First-principles data

AM05 run on Ba2CoSi2O7 (C2/c), F substituting for O (site 2 of 4), 1 in 28 finished: net spin moment of the cell = 11 μB, largest spin moment on one atom = 2.554 μB
rSCAN run on AlP (P42/mnm), (001) surface, 15.6 Å film finished: electron affinity = 3.77 eV